First-principles data

Within ωB97X-D3(BJ), gaseous GaCl2(OiPr) (name: dichloro(isopropoxo)gallium) is found to have a min. Ga-Cl distance (centre to ligand) of 2.109 Å, a center-to-ligand d_max(Ga–Cl) of 2.121 Å, a r(Ga-O) of 1.758 Å, a Cl–Ga–Cl angle of 120 deg, a smallest angle subtended at gallium by its chlorine and oxygen neighbours of 120 deg and a largest Cl–Ga–O bond angle of 121 deg.